First-principles data

DFT-r2SCAN gives ZrO2 in its antipolar Pbca polymorph with 6.25% of the cation sites occupied by Al, 1.56% O vacancies for compensation and a layered dopant arrangement filling adjacent cation planes in turn normal to the polar phase's b direction (Zr30Al2O63 periodic cell, no epitaxial constraint, relaxed lattice) (remark: not checked against measurements) a shortest edge length of the pseudo-cubic unit cell of 5.035 Å, an intermediate pseudocubic lattice constant of 5.083 Å and a longest pseudocubic lattice parameter of 5.242 Å.

DFT (LDA) gives Sr/W co-doped tetragonal Hf0.5Zr0.5O2 (P42/nmc) with 6.25% Sr and 6.25% W on the cation sites (zero external stress, random alloy modelled by one Hf14Zr14Sr2W2O64 SQS) (remark: not checked against measurements; the tetragonal cell is distorted, and is tetragonal only on average) a shortest edge length of the pseudo-cubic unit cell of 5.052 Å, an intermediate pseudocubic lattice constant of 5.081 Å and a longest pseudocubic lattice parameter of 5.132 Å.

r2SCAN+rVV10 predicts that non-polar orthorhombic (Pbcn) HfO2 with La on 6.25% of the cation sites and compensating vacancies on 1.56% of the O sites, with the dopants filling adjacent cation planes in turn, normal to the polar phase's b axis (stress-free, Hf30La2O63 cell) (remark: not checked against measurements) has a shortest edge length of the pseudo-cubic unit cell of 4.970 Å, an intermediate pseudocubic lattice constant of 5.205 Å and a longest pseudocubic lattice parameter of 5.625 Å.

DFT (LDA) predicts that La/P co-doped tetragonal Hf0.5Zr0.5O2 (P42/nmc) with 3.12% La and 3.12% P on the cation sites (zero external stress, random alloy modelled by one Hf15Zr15LaPO64 SQS) (remark: not checked against measurements) has a shortest edge length of the pseudo-cubic unit cell of 5.033 Å, an intermediate pseudocubic lattice constant of 5.044 Å and a longest pseudocubic lattice parameter of 5.118 Å.

DFT-HSE06 gives HfO2 in the tetragonal P42/nmc structure with 1.56% N and 1.56% H on the anion sublattice (Hf32O62NH periodic cell, no epitaxial constraint, relaxed lattice) (remark: not checked against measurements) a shortest edge length of the pseudo-cubic unit cell of 5.059 Å, an intermediate pseudocubic lattice constant of 5.059 Å and a longest pseudocubic lattice parameter of 5.178 Å.

r2SCAN+rVV10 predicts that polar orthorhombic (Pca21) HfO2 with Lu on 6.25% of the cation sites and compensating vacancies on 1.56% of the O sites (clamped to the polar phase's (111) plane at -2% biaxial strain, in its own lowest orientation, one quasi-random Hf30Lu2O63 cell) (remark: not checked against measurements) has a shortest edge length of the pseudo-cubic unit cell of 5.003 Å, an intermediate pseudocubic lattice constant of 5.035 Å and a longest pseudocubic lattice parameter of 5.190 Å.

DFT-HSE06 predicts that Hf0.5Zr0.5O2:Na (6.25 cat%) in the monoclinic P21/c phase with compensating V_O on 4.69% of sites (zero external stress, random alloy modelled by one Hf15Zr15Na2O61 SQS) (remark: not checked against measurements) has a shortest edge length of the pseudo-cubic unit cell of 5.146 Å, an intermediate pseudocubic lattice constant of 5.188 Å and a longest pseudocubic lattice parameter of 5.321 Å.

DFT-r2SCAN gives tetragonal (P42/nmc) ZrO2 with Mg on 6.25% of the cation sites and Nb on 12.5% of the cation sites (stress-free, one quasi-random Zr26Nb4Mg2O64 cell) (remark: not checked against measurements) a shortest edge length of the pseudo-cubic unit cell of 5.065 Å, an intermediate pseudocubic lattice constant of 5.076 Å and a longest pseudocubic lattice parameter of 5.235 Å.

DFT-PBEsol predicts that Sr/W co-doped tetragonal Hf0.5Zr0.5O2 (P42/nmc) with 3.12% Sr and 3.12% W on the cation sites (zero external stress, random alloy modelled by one Hf15Zr15SrWO64 SQS) (remark: not checked against measurements) has a shortest edge length of the pseudo-cubic unit cell of 5.071 Å, an intermediate pseudocubic lattice constant of 5.086 Å and a longest pseudocubic lattice parameter of 5.189 Å.

DFT-r2SCAN gives m-Hf0.5Zr0.5O2 (P21/c) with 1.56% S on the anion sublattice (zero external stress, random alloy modelled by one Hf16Zr16O63S SQS) (remark: not checked against measurements) a shortest edge length of the pseudo-cubic unit cell of 5.140 Å, an intermediate pseudocubic lattice constant of 5.240 Å and a longest pseudocubic lattice parameter of 5.282 Å.

DFT-PBEsol gives the antipolar Pbca phase of HfO2 with Tb substituted on 18.8% of the cation sites and 4.69% of the O sites vacant for charge compensation (zero external stress, random alloy modelled by one Hf26Tb6O61 SQS) (remark: not checked against measurements; a more distorted form of the stress-free antipolar phase is lower) a shortest edge length of the pseudo-cubic unit cell of 5.078 Å, an intermediate pseudocubic lattice constant of 5.124 Å and a longest pseudocubic lattice parameter of 5.247 Å.

DFT-PBEsol predicts that antipolar Pbca-Hf0.5Zr0.5O2 with 9.38% of the host cations replaced by scandium and 9.38% by phosphorus (zero external stress, random alloy modelled by one Hf13Zr13Sc3P3O64 SQS) (remark: not checked against measurements) has a shortest edge length of the pseudo-cubic unit cell of 4.973 Å, an intermediate pseudocubic lattice constant of 5.080 Å and a longest pseudocubic lattice parameter of 5.225 Å.